Calculated properties

- ordered CuIn0.5Ga0.5O2 (P-3m1, No. 164), negative charge carriers (e⁻): r2SCAN + spin-orbit coupling (remark: The undoped crystal's own electrons and holes change the coefficient by 10 μV/K or more up to 10¹⁹ per cm³ at 900 K, and the second set's often at heavier doping and lower temperature too. Those values hang on the gap, and on giving electrons and holes the same relaxation time. r2SCAN usually makes a gap too narrow. HSE06 gives these bands a gap of 1.86 eV) absolute Seebeck coefficient S(T = 300 K) at doping level N = 1e+18 cm⁻³ -401 μV K⁻¹, absolute Seebeck coefficient S(T = 300 K) at doping level N = 1e+19 cm⁻³ -210 μV K⁻¹, absolute Seebeck coefficient S(T = 300 K) at doping level N = 1e+20 cm⁻³ -67 μV K⁻¹
- orthorhombic silicon(IV) sulfide, mobile holes (h⁺): HSE06 + spin-orbit coupling absolute Seebeck coefficient S(T = 900 K) at doping level N = 1e+18 cm⁻³ 750 μV K⁻¹, absolute Seebeck coefficient S(T = 900 K) at doping level N = 1e+19 cm⁻³ 552 μV K⁻¹, absolute Seebeck coefficient S(T = 900 K) at doping level N = 1e+20 cm⁻³ 354 μV K⁻¹, absolute Seebeck coefficient S(T = 900 K) at doping level N = 1e+21 cm⁻³ 159 μV K⁻¹
- GaCrV3Se8 (R3m, No. 160): DFT (r2SCAN) one-dimensional rms displacement of Ga atoms at 298 K 0.086 Å, one-dimensional rms displacement of Cr atoms at 298 K 0.086 Å, one-dimensional rms displacement of V atoms at 298 K 0.089 Å, one-dimensional rms displacement of Se atoms at 298 K 0.087 Å
- VSiF6 (R-3): r2SCAN+U one-dimensional rms displacement of V atoms at 298 K 0.081 Å, one-dimensional rms displacement of Si atoms at 298 K 0.078 Å, one-dimensional rms displacement of F atoms at 298 K 0.106 Å